Simulation summary

monoclinic (P21/c) ZrO2 with In on 6.25% of the cation sites and compensating vacancies on 1.56% of the O sites, clamped to the polar phase's (001) plane at +2% biaxial strain, in its own lowest orientation, one quasi-random Zr30In2O63 cell | r²SCAN+rVV10 (remark: not checked against measurements) | energy relative to the polar Pca21 film: -63.3 meV per formula unit
gas-phase abstraction W((CH3)3CN)2(N(CH3)2)2 + H → W(CH3C(CH2)(CH3)N)((CH3)3CN)(N(CH3)2)2 + H2 | ωB97X-D3(BJ) | reaction entropy at 298 K and 1 bar: 33.3 J/(mol K) | zero-point contribution to the reaction enthalpy: -12.4 kJ/mol